DFT results

Within TASK, indium vacancy near the Al₂O₃/In₀.₅Ga₀.₅As(110) interface (7.0 Å into the In0.5Ga0.5As from interface 2, the lower (110) face of In0.5Ga0.5As against Al2O3, at a site bonded to 4 As) (remark: one site in one model; the defect moves or rebonds away from this site; the same calculation in HSE06 missed its lab check) is found to have an effective correlation energy U (charge +2) of -0.59 eV, an effective correlation energy U (charge +1) of 0.93 eV and an effective correlation energy U (charge 0) of -0.30 eV. Within HSE06 on r2SCAN geometries, an In atom (bonded to 6 O; 3.37 Å from the defect) at interstitial H (charge +1; as a hydroxyl; nearest metals In at 2.5 Å, In at 2.6 Å, In at 2.6 Å, In at 3.0 Å and In at 3.4 Å) in non-crystalline In₂O₃ (remark: such values missed their lab check, which had only other elements; a learned potential made the glass; the sign means little, as η is near 1) is found to have a quadrupole coupling C_Q of ¹¹⁵In of 132 MHz. a BaTiO₃-based perovskite alloy with 4 Ca on the Ba sublattice and 4 Hf on the Ti sublattice per 8 formula units (one quasi-random cell, stress-free, space group P1, pseudocubic axes a ≤ b ≤ c) was studied in PBEsol on r2SCAN+rVV10 geometries (remark: not checked against measurements), where its mean Born effective charge of Ti along a equals 6.12 e, its mean Born effective charge of Ti along b equals 5.92 e, its mean Born effective charge of Ti along c equals 5.26 e, its mean Born effective charge of Hf along a equals 6.02 e, its mean Born effective charge of Hf along b equals 6.03 e and its mean Born effective charge of Hf along c equals 5.79 e. Within HSE06-D3(BJ)//r2SCAN+rVV10, the ligand transfer F* + BI3 → I* + BFI2, which hands I to a top Zn atom (originally bonded to 4 F and 1 O) on surface-fluorinated wurtzite ZnO(101̄0), θ(F) = 11.9 nm⁻² (1.34 nm² cell) (remark: r2SCAN+rVV10 missed its lab check on barriers; a higher saddle may lie on the way; the product has a lower form; the surface is metastable, as it has a lower form) is found to have an overall barrier (largest rise from any state to a later one, desorption included) of 0.83 eV. Within PBEsol on HSE06 geometries, the C–Ti complex (CN–TiAl) in w-aluminum nitride (charge -1, spin 1/2, about Cs symmetry, nucleus: Al with 4 N at 1.87 to 1.90 Å, 3.03 Å from the atom with the most spin, mean of 2 alike) (remark: the isotropic part lacks core polarization) is found to have an isotropic ²⁷Al hyperfine coupling a of 21.1 MHz and an axial ²⁷Al hyperfine coupling b (A∥ = a + 2b) of 0.64 MHz. ZrSSe stacked AbC BaC on a SnSe₂ layer, its Se side down and S side up (Se-Zr-S) (sites lettered from the bottom, anions in capitals, strained to a common lattice) was studied in optB86b-vdW (remark: not checked against measurements), where its valence band maximum relative to the vacuum above equals -5.992 eV and its conduction band minimum relative to the vacuum above equals -5.369 eV. La on Al's site next to Si on Al's site in alpha-Al2O3 (R-3c) (charge -1) was studied in DFT (r2SCAN) (remark: such values missed their lab check), where its initial-state O 1s binding-energy shift from the perfect crystal (one atom 1.3 Å from the defect's centre) equals 0.26 eV, its initial-state O 1s binding-energy shift from the perfect crystal (one atom 1.9 Å from the defect's centre) equals -1.89 eV, its initial-state O 1s binding-energy shift from the perfect crystal (one atom 2.0 Å from the defect's centre) equals 0.54 eV, its initial-state O 1s binding-energy shift from the perfect crystal (one atom 2.3 Å from the defect's centre) equals -1.17 eV, its initial-state O 1s binding-energy shift from the perfect crystal (one atom 2.5 Å from the defect's centre) equals 0.59 eV and its initial-state O 1s binding-energy shift from the perfect crystal (one atom 2.6 Å from the defect's centre) equals -0.70 eV. The Nb–S complex (NbHf–SO) in baddeleyite-type hafnium oxide (charge 0, spin 1/2, on the O site with 3 Hf at a mean 2.08 Å, about C1 symmetry, nucleus: S with 1 Nb at 2.31 Å and 2 Hf at 2.38 to 2.53 Å, part of the defect, 2.31 Å from the atom with the most spin) was studied in r2SCAN on HSE06 geometries (remark: the sign means little, as η is near 1), where its quadrupole coupling eQVzz/h of ³³S equals -7.35 MHz. The reaction Sn-O + H2O → Sn-OH + H-O of one molecule with one Sn-O bond in amorphous SnO2 (at one 2.04 Å bond picked as typical, with the attacked Sn bonded to 7 O, and the leaving O to 3 Sn at angles of 109° and 133° to the bond) was studied in r2SCAN on r2SCAN+rVV10 geometries (remark: barely checked against measurements; a learned potential made the glass; other bonds change too; probably about 0.2 eV too low, to judge by coupled cluster on molecules; the search is unsure in glasses with a metal; includes the molecule's move from another atom, where it may react more easily), where its activation barrier (from the molecule's lowest state beside the bond) equals 1.69 eV. Within DFT (r2SCAN), O on C's site next to a vacancy of C in C (Fd-3m) (in its lowest form at each charge) (remark: the spin is unsure) is found to have a relaxation volume (charge -1, Fermi level at the valence band top) of 2.3 Å³, a relaxation volume (charge -1, Fermi level at the conduction band bottom) of 1.5 Å³, a slope of the formation energy with tensile biaxial strain in the (001) plane (charge -1, Fermi level at the valence band top, minimum over orientations) of -161 meV/%, a slope of the formation energy with tensile biaxial strain in the (001) plane (charge -1, Fermi level at the valence band top, maximum over orientations) of -26 meV/%, a slope of the formation energy with tensile strain under uniaxial stress along [110] (charge -1, Fermi level at the valence band top, minimum over orientations) of -130 meV/% and a slope of the formation energy with tensile strain under uniaxial stress along [110] (charge -1, Fermi level at the valence band top, maximum over orientations) of 69 meV/%. α-Ga2O3 (R-3c) with Si on 6.25% of the Ga sites (2.6×10²¹ cm⁻³) (periodic array of neutral dopants, at the undoped r2SCAN lattice, site symmetry 3) was studied in DFT (r2SCAN) (remark: not checked against measurements), where its mean nearest-neighbor distance of Si equals 1.827 Å, its shortest nearest-neighbor distance of Si equals 1.765 Å, its longest nearest-neighbor distance of Si equals 1.890 Å, its displacement of Si from the lattice site equals 0.11 Å and its mean nearest-neighbor distance of the replaced atom in the undoped host equals 1.999 Å. Within ωB97M-V//ωB97X-D3(BJ), the gas-phase ligand exchange ReCl5 + Al(CH3)3 → Re(CH3)Cl4 + Al(CH3)2Cl (remark: not checked against measurements; strong spin-orbit coupling is left out) is found to have a reaction enthalpy at 298 K of -118.1 kJ/mol, a Gibbs energy of reaction at 100 °C and 1 bar of -125.8 kJ/mol, a Gibbs energy of reaction at 200 °C and 1 bar of -128.2 kJ/mol, a Gibbs energy of reaction at 300 °C and 1 bar of -130.5 kJ/mol and a Gibbs energy of reaction at 400 °C and 1 bar of -132.9 kJ/mol. Within PBEsol on HSE06 geometries, Pb at the Ga position (PbGa) in β-gallium oxide (charge 0, spin 1/2, on the Ga site with 6 O at a mean 2.00 Å, about Cs symmetry, nucleus: O with 2 Ga at 1.81 Å and 1 Pb at 2.19 Å, 2.19 Å from the atom with the most spin) (remark: this charge is never the stable one) is found to have an isotropic ¹⁷O hyperfine coupling a of -101 MHz, an axial ¹⁷O hyperfine coupling b (A∥ = a + 2b) of -13.7 MHz, a quadrupole coupling eQVzz/h of ¹⁷O of 6.40 MHz and a net spin on the atom (in its Voronoi cell) of 0.096 electrons. Within hybrid DFT (HSE06), fluorine interstitial defect in amorphous In-Ga-Zn oxide of metal composition In:Ga:Zn = 1:4:1 (at a site where it rests at charge -1 as a fluoride ion, with F bonded to Ga at 1.88 Å, In at 2.18 Å, Fermi level at the conduction band minimum, against ½F2) (remark: a learned potential made the glass; not checked against measurements; one site in one model) is found to have a formation energy (charge -1) of -3.85 eV. Cr-doped rocksalt GaN with 25% of the cation sites substituted (stress-free, one quasi-random Ga36Cr12N48 cell) was studied in DFT (LDA) (remark: the same calculation in r2SCAN+rVV10 missed its lab check; a structure has almost no gap, so the k-mesh may be too coarse; an electronic state is unsure), where its energy relative to the wurtzite phase equals 440.0 meV per formula unit. aluminum-doped rocksalt ZnO, dopant site fraction 8.33%, compensating cation-vacancy site fraction 4.17% (stress-free, one quasi-random Zn42Al4O48 cell) was studied in DFT (LDA), where its lattice constant a equals 4.190 Å. O at the P position (OP) in cubic AlGa₃P₄ (P4̄3m) (an ordered alloy) was studied in DD-RSH-CAM, where its distance from the O atom to its nearest neighbour, Al (charge +1) equals 1.83 Å, its displacement of the O atom from the lattice site (charge +1) equals 0.40 Å, its distance from the O atom to its nearest neighbour, Al (charge 0) equals 1.82 Å, its displacement of the O atom from the lattice site (charge 0) equals 0.56 Å, its distance from the O atom to its nearest neighbour, Al (charge -1) equals 1.72 Å and its displacement of the O atom from the lattice site (charge -1) equals 0.83 Å. Within DFT (PBEsol), the tin impurity atom on the (111) facet of cubic rhodium (Fm3̄m) (unreconstructed, with the B step (close-packed, with a triangular microfacet), on the vicinal (332) surface with terraces 12.3 Å wide, one Sn per 8.0 Å of step, with Sn as an adatom on the terrace, in an fcc hollow) is found to have a height above the unrelaxed terrace of 2.09 Å and a shortest Sn-Rh distance of 2.63 Å. The etch step (*O)2SiF2 + HF(g) + H2O(g) → (*O)SiF3 + *OH + H2O(g) (HF breaking the Si-O back bond, with H2O as the proton's relay; once the site has reacted with 1 HF) on amorphous SiO₂ with 1.4 × 10¹⁴ free OH groups/cm² (at the Si that starts bonded to F at 1.58, F at 1.58, O at 1.59 and O at 1.60 Å, whose 1.60 Å bond breaks, 1.45 nm² cell) was studied in r2SCAN+rVV10 (remark: one patch of a glass that a learned potential made; one site of one small amorphous model; the surface is metastable, as it has a lower form), where its zero-point correction to the co-adsorption energy of both molecules before reaction equals 0.17 eV and its zero-point correction to the reaction energy (from the separated reactants to the separated products) equals 0.09 eV. The N–Sc complex (NO–ScZr) in monoclinic zirconia (charge -1, spin 1/2, on the O site with 4 Zr at a mean 2.21 Å, about C1 symmetry) was studied in PBEsol on HSE06 geometries (remark: this charge is never the stable one), where its net spin on all the N atoms equals 0.71 electrons, its net spin on all the O atoms equals 0.28 electrons, its net spin on all the Sc atoms equals 0.02 electrons and its net spin on all the Zr atoms equals 0.00 electrons. Within PBEsol ΔSCF on r2SCAN+rVV10 geometries, a surface Ta atom (bonded to 5 N, and to O of the adsorbate; 0.6 Å below the adsorbate-free surface's top heavy atom; one of 2 alike) beside intact adsorbed CF3COOH on bare, distorted (100) surface of cubic TaN (coverage 0.65 per nm²) (remark: its lab check passed, but had no case like this; the thin slab distorts; the surface is metastable, as it has a lower form; the slab is probably too thin, so it may be 0.4 eV off; its calibration, in a metal, may not carry over) is found to have a core-level Ta 4f7/2 binding energy (from the Fermi level, calibrated to one measured line) of 23.93 eV. the gas-phase oxidative addition RuCl2(CO)2 + CH4 → RuH(CH3)Cl2(CO)2 was studied in PW6B95-D3(BJ)//ωB97X-D3(BJ) (remark: the same calculation in ωB97M-V missed its lab check on transition metals' reaction enthalpies; a species has a lower, rearranged form), where its reaction enthalpy at 298 K equals 90.2 kJ/mol. Within PBEsol on rescaled r2SCAN geometries, an isolated [001] nanowire with a diameter of 0.44 nm, made of tetragonal HfAl₃ (I4/mmm) (D022 structure, 8 atoms per repeat, as Al6Hf2, 300 K, current along the wire) (remark: not checked against measurements; partly reconstructed from the ideal cut; very sensitive to the Fermi level) is found to have a ballistic conductance (Fermi level shifted by -0.2 eV) of 2.25 G₀, a ballistic conductance (Fermi level shifted by -0.1 eV) of 1.78 G₀, a ballistic conductance (Fermi level shifted by +0.1 eV) of 1.03 G₀ and a ballistic conductance (Fermi level shifted by +0.2 eV) of 1.34 G₀. Si migration by the vacancy mechanism in HfB2 (P6/mmm) (on Hf's site, paired with a vacancy of Hf, rich limits set by the pure elements or spontaneous vacancies, ignoring other compounds) was studied in PBEsol on r2SCAN geometries (remark: the same calculation in r2SCAN missed its lab check; may not be converged with the cell's size; diffusion in real samples may be far faster), where its activation energy of diffusion with equilibrium vacancies (Hf-rich) equals 9.06 eV and its activation energy of diffusion with equilibrium vacancies (B-rich) equals 5.83 eV.